## Cu4Rh3 (I4/mmm, tetragonal), (110) slab, film thickness 9.4 Å
GGA-PBEsol results
electronic DOS in a window of about ±0.2 eV centered on the Fermi energy: 1.323 states/eV per atom